Computed values

Calculations on GeMo₂Ni₂Si₃ in P4mm, tetragonal with LDA yield a formation energy of -0.22 eV per atom.
With PBEsol, we obtain for LuV₂ in P6/mmm, hexagonal a formation energy of 0.43 eV per atom.
With HSE06, we obtain for CuFeTa₂ in P4/mmm, tetragonal a formation energy of 0.16 eV per atom.
With PET-OMat-S (machine-learned potential), we obtain for CoCuP in F4̄3m, cubic a formation energy of -0.22 eV per atom.
Calculations on VRu7 in Fm-3m with optB86b-vdW (remark: doubtful: it includes the strain energy of another functional's geometry) yield a formation energy of 0.01 eV per atom.
With r2SCAN, we obtain for MgNi2B2 in I4/mmm a formation energy of -0.26 eV per atom.
Calculations on HfPtS4 in P-3m1 with SCAN (remark: doubtful: it includes the strain energy of another functional's geometry) yield a formation energy of -1.16 eV per atom.
With MS0, we obtain for CuAlS2 in P-4m2 a formation energy of -0.89 eV per atom.
Calculations on LaCuGe in P63/mmc with r2SCAN yield a formation energy of -0.76 eV per atom.
Calculations on Ti8Ru3Cu5 in P4mm with r2SCAN yield a formation energy of -0.19 eV per atom.
Calculations on HfIrSi in Pnma, orthorhombic with HSE06 yield a formation energy of -1.24 eV per atom.
With r2SCAN, we obtain for S₆SnTiZr in R3, rhombohedral (remark: doubtful: it includes the strain energy of another functional's geometry) a formation energy of -1.21 eV per atom.
With PET-MAD-S 1.6 (machine-learned potential), we obtain for HfN₃TiZr in P2/m, monoclinic a formation energy of -1.94 eV per atom.
Calculations on MoNb₂O₈ in Cmm2, orthorhombic with PBEsol yield a formation energy of -2.48 eV per atom.
With PBEsol, we obtain for Cu5Co2Ni5 in C2/m a formation energy of 0.07 eV per atom.
With vdW-DF-cx, we obtain for AsGaN₄Sb₄ in I4̄m2, tetragonal (remark: doubtful: it includes the strain energy of another functional's geometry) a formation energy of 0.38 eV per atom.
With r2SCAN, we obtain for Al₂N₂NbW₃ in P3m1, trigonal a formation energy of -0.23 eV per atom.
Calculations on CaIrRh₃Sr in R3m, rhombohedral with PET-MAD-S 1.6 (machine-learned potential) yield a formation energy of -0.38 eV per atom.
With HSE06, we obtain for Zr4TaC4 in I4/m (remark: doubtful: it includes the strain energy of another functional's geometry) a formation energy of -0.89 eV per atom.
Calculations on Hg₃Ni₂Y₃ in P6̄2m, hexagonal with OFR2 (remark: doubtful: it includes the strain energy of another functional's geometry) yield a formation energy of -0.49 eV per atom.
With r2SCAN, we obtain for BiCu₂InSn in C2/m, monoclinic a formation energy of 0.10 eV per atom.
Calculations on Be₂S₃SeZn₂ in P3m1, trigonal with LDA yield a formation energy of -0.91 eV per atom.
With HSE06+D3(BJ), we obtain for Nb2WSe6 in C2/m a formation energy of -0.77 eV per atom.
Calculations on Na6O2ClBr in Cmmm with HSE06 yield a formation energy of -1.48 eV per atom.
Calculations on KLi2Ag3O6 in C2/m with r2SCAN yield a formation energy of -0.79 eV per atom.
Calculations on BiLaNa₂Se₄ in P2/m, monoclinic with PBEsol yield a formation energy of -1.22 eV per atom.
Calculations on AgAlSiTe₄ in I4̄, tetragonal with LAK yield a formation energy of -0.27 eV per atom.
With LDA, we obtain for Al₅Ir₄ in P1̄, triclinic (remark: doubtful: it includes the strain energy of another functional's geometry) a formation energy of -0.62 eV per atom.
Calculations on ordered Mg₀.₄Cd₀.₆S in I4̄m2, tetragonal with PET-OMAD-S (machine-learned potential) yield a formation energy of -0.95 eV per atom.
With HSE06, we obtain for CaF₆HgRb₂ in Fm3̄m, cubic a formation energy of -2.81 eV per atom.
Calculations on ZrPt2Se3Te3 in P3m1 with r²SCAN+rVV10 yield a formation energy of -0.62 eV per atom.
With vdW-DF2, we obtain for GaGeKO₄ in C2, monoclinic (remark: doubtful: it includes the strain energy of another functional's geometry) a formation energy of -1.91 eV per atom.